Computed values

Formula, Symmetry, Functional, Result
CrO(AsO4), "P2_1/c, monoclinic", r²SCAN+U+rVV10, abs(CQ) for As 31.5 MHz; frequency of the uppermost As NQR line 16.5 MHz
CuAu5Zn6, "Immm, orthorhombic", r2SCAN meta-GGA, Cu 3d contribution to N(EF) in states per eV per Cu atom 0.060; Au 5d contribution to N(EF) in states per eV per Au atom 0.052; Zn 3d contribution to N(EF) in states per eV per Zn atom 0.005
CsRb2SrBr5, "Immm, orthorhombic", r²SCAN+rVV10 shifted to the HSE06 gap, static refractive index n(0) 1.62; electronic dielectric constant 2.63; n(589 nm) 1.65; birefringence Δn at long wavelengths 0.013; Δn(589 nm) 0.014; Abbe's number 36
CuCoPdS4, "Imma, orthorhombic", r2SCAN meta-GGA, DOS(EF) 0.040 per eV per atom